V_O near the amorphous-Al2O3/ZnO(11-20) interface, 0.5 angstroms inside the ZnO from interface 1 by HSE06 (remark: one site in one model; shallow levels aren't counted) -> stable charge state at the VBM of ZnO 2 e, charge state with the lowest formation energy for EF at the CBM of ZnO 0.00 e